DFT (r2SCAN) predicts that Ti substituting for Si at the (111) twin boundary in MnP-type NiSi (substituting on the most open Si site, one solute atom per 1.14 nm²) (remark: not checked against measurements) has a segregation energy relative to a substitutional site in bulk NiSi (negative = favorable segregation) of -0.13 eV. r2SCAN+rVV10 gives B on the Si site at the Pnma NiSi(010)/bilayer graphene coincidence interface (most compressed Si site substituted, 1 solute/1.13 nm², supercell of 4:21 surface cells, relative rotation 12.6°, strain in graphene 2.4% and 1%) (remark: not checked against measurements; an idealized interface, with no sites tried inside the graphene) a segregation energy relative to a substitutional site in bulk NiSi (negative = favorable segregation) of -0.24 eV. DFT (r2SCAN) predicts that Pnma NiSi(010) ∥ TaN(0001) (WC-type, Ta-terminated) coincidence interface with Cu on an Si site (substituting for Si 1.0 Å from the interface plane, one solute atom per 1.42 nm², matched at 5:19 surface cells, rotated by 7.4°, TaN strained by 3.5% and -3%) (remark: not checked against measurements; an idealized interface, with no sites tried inside the TaN) has a segregation energy relative to a substitutional site in bulk NiSi (negative = favorable segregation) of -0.44 eV.